{"formula": "NbRbS3 (010) surface", "sg": "Cmc2_1", "case": "12.1 Å film", "xc": "GAM", "ionization potential (IP) [eV]": 4.55}
{"formula": "CsLuTe2", "sg": "P63/mmc", "case": "(11-20) surface, 6.6 Å film", "xc": "r2SCAN", "ionization potential (IP) [eV]": 4.00}
{"formula": "Sn2TeS6", "sg": "P-31m", "case": "free-standing 2D crystal, 2 layers", "xc": "HSE06+D3", "ionization potential (IP) [eV]": 6.41}
{"formula": "HgCsFCl2 (010) surface", "sg": "P2_1/m", "case": "6.7 Å film", "xc": "sX-LDA", "remark": "doubtful: the cells may differ in a second way, such as a distortion that only some of them made, so their differences needn't come from the stated change", "ionization potential (IP) [eV]": 7.29}
{"formula": "Al2Ga3P2Sb3 (010) surface", "sg": "Cm", "case": "8.3 Å film", "xc": "r2SCAN", "ionization potential (IP) [eV]": 5.15}
{"formula": "monoclinic NbAlO4 (001) surface", "case": "12.3 Å film", "xc": "r2SCAN", "ionization potential (IP) [eV]": 7.15}
{"formula": "SnPbSSe (010) surface", "sg": "Cm", "case": "12.6 Å film", "xc": "r2SCAN", "ionization potential (IP) [eV]": 4.81}
{"formula": "AlGa4PSb4 (11-20) surface", "sg": "R3m", "case": "6.4 Å film", "xc": "LDA", "ionization potential (IP) [eV]": 5.01}
{"formula": "Ta2Se3 (010) surface", "sg": "P2_1/m", "case": "5.0 Å film", "xc": "HSE06", "ionization potential (IP) [eV]": 4.92}
{"formula": "SnSi8C (010) surface", "sg": "Cm", "case": "3.7 Å film", "xc": "PBEsol", "ionization potential (IP) [eV]": 5.17}
{"formula": "HfTeSe4", "case": "free-standing 2D crystal", "xc": "HSE06", "ionization potential (IP) [eV]": 6.03}
{"formula": "BiCa2F (001) surface", "sg": "P2_1/c", "case": "3.4 Å film", "xc": "r2SCAN", "ionization potential (IP) [eV]": 3.75}